Calculated properties

PBE+D3(BJ) run on NaLiBa2P2 in P-62m finished: volume = 26 Å³ per atom
PET-OMAD-S (machine-learned potential) run on magnesium tin nitride (MgSnN2) in P3m1, at 10 GPa (remark: without LO-TO splitting) finished: highest zone-center phonon frequency = 690 cm⁻¹